AlIn₂P₃ (C222), neutral P vacancy (next to 1 Al and 3 In), 24-atom cell, from the pure elements; MS2 (remark: doubtful: it includes the strain energy of another functional's geometry); formation energy 3.0 eV
GaAlS3 (P1), neutral Al interstitial, 30-atom cell, from the pure elements; DFT (PBEsol); formation energy 0.7 eV
BaIn₂Te₄ (P4/nbm), neutral In vacancy (site 1 of 2), 28-atom cell, from the pure elements; DFT (r2SCAN); formation energy 3.3 eV
CaRuFeP2 (I-4m2), neutral Fe interstitial, 25-atom cell, from the pure elements; SevenNet-0 (machine-learned potential); formation energy 2.1 eV
Cd₆SSe₇Zn₂ (P3m1), neutral Cd vacancy (site 4 of 6), 48-atom cell, from the pure elements; MACE-MPA-0+D3(BJ) (machine-learned potential); formation energy 2.4 eV
SnGeSi4N8 (Pm), neutral Ge-on-Si antisite (site 1 of 4), 28-atom cell, from the pure elements; WC (remark: doubtful: it includes the strain energy of another functional's geometry); formation energy 2.5 eV
AlN₈Sc₇ (P2/m), neutral Sc vacancy (site 1 of 5), 32-atom cell, from the pure elements; SevenNet-0 (machine-learned potential); formation energy 7.6 eV
Cu₂GeHgSe₂Te₂ (Fmm2), neutral Ge vacancy, 32-atom cell, from the pure elements; DFT (PBEsol); formation energy 1.6 eV
As₃In₇P₃Sb (Imm2), neutral Sb on the P site (site 2 of 3), 28-atom cell, from the pure elements; DFT (LDA) (remark: doubtful: it includes the strain energy of another functional's geometry); formation energy 0.2 eV
CdMgO₈Zn₆ (P3m1), neutral Cd on the Zn site (site 2 of 2), 32-atom cell, from the pure elements; DFT (PBEsol); formation energy 1.2 eV
Ca₂Cu₃Zn (Fmmm), neutral Zn on the Cu site (site 1 of 2), 36-atom cell, from the pure elements; DFT (PBEsol); formation energy -0.3 eV
BiCl₆Cu₂K (P1̄), neutral Cu vacancy, 30-atom cell, from the pure elements; DFT (r2SCAN); formation energy 0.2 eV